r2SCAN shifted to the HSE06 gap predicts that K₂BaP₂O₇ in R32 has a refractive index at long wavelengths of 1.54, an electronic permittivity of 2.37, a refractive index at 589 nm of 1.55, a birefringence at long wavelengths of 0.010, a birefringence at 589 nm of 0.010 and a Abbe number of 73.

r2SCAN meta-GGA predicts that Ca₂NiZn in P2₁/m has a unscreened plasma energy of free electrons of 4.31 eV, a least unscreened plasma energy over polarisations of 3.11 eV, a lowest plasmon of 5.73 eV, a plasmonic quality −ε1/ε2 at 633 nm of 0.40, a sunlight absorbed by an opaque piece of 37 % and a daylight through a 10 nm film of 34 %.

r2SCAN+rVV10 predicts that Fr₂KAt₃ in P-3m1 has an electron density of states mass of 0.27 m_e, an effective density of conduction states at 300 K of 3.6e+18 per cm³, a distance to the next conduction band of 1.35 eV, a hole mass of 3.3 m_e, a hole density of states mass of 4.3 m_e and an effective density of valence states at 300 K of 2.3e+20 per cm³.

r2SCAN+rVV10 gives C₂₄H₂₈F₁₀N₂O₆ in P-1 an electrons per atom (filled shells, C 2p) of 2.5, a band centre from the valence band top (filled shells, C 2p) of -6.22 eV, an electrons per atom (filled shells, H 1s) of 0.7, a band centre from the valence band top (filled shells, H 1s) of -5.91 eV, an electrons per atom (filled shells, O 2p) of 4.4 and a band centre from the valence band top (filled shells, O 2p) of -4.19 eV.

r2SCAN+rVV10 gives Ge₂OF₄ in Cc a hole mass (at 5° from [10−1]) of 4.0 m_e and a hole mass (at 7° from [101]) of 6.0 m_e.

r2SCAN meta-GGA predicts that Pd₄Cu₃Ga₂ in P-3m1 has a calculated band gap of 0.00 eV.

r2SCAN meta-GGA predicts that LiPd2Sn2 in P-3m1 has a formation energy of -0.56 eV/atom.

r2SCAN meta-GGA predicts that La₃Ni₂Ga₃ in P-62m has a states at the Fermi level of 0.77 per eV per atom.

r2SCAN meta-GGA gives Sr4AuIn3 in P4/mmm a colour CIELAB (L*) of 80, a colour CIELAB (a*) of 5, a colour CIELAB (b*) of 3 and a colour CIELAB (C*) of 6.

r2SCAN+U predicts that Rb₂Ca₂NpO₆ in C2/m has a net magnetic moment of 0.09 μB/atom.

r2SCAN+rVV10 gives YAuTe₂ in P-42₁m a distance to the next valence band of 0.00 eV.

r2SCAN+rVV10 gives Ba₆Bi₃P in P2₁/c a mean Bader basin volume (Ba) of 35.1 Å³, a mean Bader basin volume (Bi) of 69.1 Å³ and a mean Bader basin volume (P) of 45.6 Å³.

r2SCAN+rVV10 predicts that Rb₃La₂NpTe₆ in C2/m has a hole mass (at 6° from a) of 0.98 m_e, a hole mass (along b) of 1.7 m_e and a hole mass (at 6° from the normal to the ab plane) of 4.7 m_e.

r2SCAN meta-GGA predicts that Y2Pt4CuP3 in P-4m2 has a mean interband ε2 from 800 to 2500 nm of 27.

r2SCAN+U gives Sr3Ca5Mn3Fe5O24 in P1 a mean Bader charge (Sr) of 1.61 e, a mean Bader charge (Ca) of 1.62 e, a mean Bader charge (Mn) of 1.99 e, a mean Bader charge (Fe) of 1.97 e and a mean Bader charge (O) of -1.20 e.

r2SCAN meta-GGA predicts that Nb₂VW₈ in C2/m has a unscreened plasma energy of free electrons of 6.46 eV, a least unscreened plasma energy over polarisations of 6.14 eV, a lowest plasmon of 15.40 eV, a plasmonic quality −ε1/ε2 at 633 nm of 0.09, a sunlight absorbed by an opaque piece of 36 % and a daylight through a 10 nm film of 19 %.